Simulation summary

We ran PET-MAD-S 1.6 (machine-learned potential) on NbMoN2 (P-3m1) (remark: without LO-TO splitting) and found that its top zone-centre optical mode is 561 cm-1.